Simulation summary

ωB97X-D3(BJ) predicts that gaseous Mn(OH)(CO)3⁺ (sextet, cation of: tricarbonyl(hydroxo)manganese) has a maximum C–Mn–O valence angle of 127 °.